First-principles data

PBEsol+D3 gives a film, in (110) orientation, of disilicon dinitride oxide (about 14 Å thick, with P for the outermost N) an EA of 3.82 eV. DFT-PBE predicts that a neutral La vacancy defect (Vac_La) in lanthanum sesquicarbide in I-43d (40-atom cell) has an electronic density of states near the Fermi level (within about 0.4 eV) of 0.505 states/eV per atom. DFT-PBEsol predicts that CoFe3Ni8 in Pmmm has an electronic density of states near the Fermi level (within about 0.4 eV) of 0.838 states/eV per atom, a spin polarization near the Fermi level of -53.96 % and a largest local spin magnetic moment μ_spin of 2.802 μ_B. DFT-PBE gives a (10-10) film of BaTaS3 (about 12 Å thick, with Te for the outermost S) a work function φ of 3.50 eV. DFT-HSE06 predicts that AlIn2P3 in P3m1 has a calculated max. energy gap near EF of 1.880 eV and a calculated E_gap (HOMO-LUMO) of 1.880 eV. MACE-MPA-0+D3(BJ) (machine-learned potential) predicts that ordered Cd0.75Zn0.25Cl2 in C2/m has a mean atomic volume of 24.0 A^3/atom. DFT-PBEsol gives the (100) surface of Zn5S2Se2Te in Imm2 (6.0 Å film) an ionization potential (IP) of 5.17 eV. revPBE+D3 predicts that neutral Ca on the Zn site (Ca_Zn) in CaP2Zn2 in P-3m1 (30-atom cell) has a calculated max. energy gap near EF of 1.055 eV and a calculated E_gap (HOMO-LUMO) of 1.055 eV.